Simulation summary

- (NH4)2ReBr6 (Fm-3m, No. 225): r2SCAN+rVV10 formation energy relative to the convex hull 0.0 meV atom⁻¹, energy of cohesion 3.23 eV atom⁻¹, density 4.23 g/cm3, ΔEf with SOC -0.567 eV atom⁻¹